Simulation summary

An Ir_Pt center (4-fold site) in Y₂Pt₃CuGe₄ (space group C222, no. 21) (1 in 9) was studied in DFT (r2SCAN), where its unit-cell parameter a equals 5.928 Å, its b-axis lattice constant equals 5.940 Å, its lattice parameter c equals 10.26 Å, its mean dopant-site bond length (CN = 4) equals 2.459 Å and its volumetric strain based on volume per atom equals -0.349 %.